First-principles data

MgLa<sub>3</sub>AlS<sub>7</sub> (P6<sub>3</sub>, hexagonal), P at the S position (P<sub>S</sub>) (site 3 of 3), 1 in 14 by DD-r2SCANH (remark: doubtful) -> theoretical widest gap near the Fermi level 1.790 eV
Cd2Zn3Se2Te3 (Cm), Cl substituting for Se (next to 3 Cd and 1 Zn), 25% Cl by LDA -> theoretical widest gap near the Fermi level 0.466 eV, theoretical gap between filled and empty levels 0.000 eV
D022 NbAl<sub>3</sub>, Ca at the Nb position (Ca<sub>Nb</sub>), 1 in 9 by r²SCAN -> lattice constant a 3.857 Å, lattice constant c 8.654 Å, mean distance from the doped site to its 12 nearest neighbours 2.902 Å, change in volume per atom 2.386 %
Li2TlMnBr6 (P-1), (100) surface, 5.2 Å film by LDA -> magnetic moment 0.40 μB per atom
Ta<sub>2</sub>MoS<sub>5</sub>Se (Cm, monoclinic), atomically thin sheet, 2 layers by HSE06+D3(BJ) -> density of states within about 0.2 eV of the Fermi level 0.473 states/eV per atom
Sc<sub>4</sub>Sb<sub>3</sub>AsO<sub>12</sub> (R3m, rhombohedral) by HSE06 -> density 4.567 g/cm³, mean distance to the nearest neighbour 1.960 Å, lattice constant a 11.64 Å, lattice constant c 7.550 Å, mean distance from As to its 3 nearest neighbours 1.802 Å, mean distance from Sb to its 3 nearest neighbours 1.994 Å
Sc<sub>4</sub>Ag<sub>2</sub>CuAl (R-3m, rhombohedral) by r²SCAN -> lattice constant a 4.774 Å, lattice constant c 23.29 Å, density 5.268 g/cm³, mean distance to the nearest neighbour 2.850 Å, shortest distance between two atoms 2.787 Å
CsYZnTe<sub>3</sub> (Cmcm, orthorhombic) by r2SCANh -> theoretical widest gap near the Fermi level 2.346 eV, theoretical gap between filled and empty levels 2.346 eV
zinc-blende InP (F-43m), (110) surface, 14.5 Å film by HSE12s (remark: doubtful: it includes the strain energy of another functional's geometry) -> surface energy 0.71 J/m²; vs expt.: surface energy = 0.86 J/m² ((110) face, fracture surface energy)
Y<sub>5</sub>NiSe<sub>4</sub> (I4/m, tetragonal) by HSE06 -> theoretical band gap 0.00 eV
InAl<sub>5</sub> (P4/mmm, tetragonal) by HSE06 (remark: doubtful: it includes the strain energy of another functional's geometry) -> formation energy 0.09 eV per atom
Zr<sub>6</sub>InAl (Pm-3, cubic), Ga at the Al position (Ga<sub>Al</sub>), 1 in 4 by HSE06 -> substitution energy -0.24 eV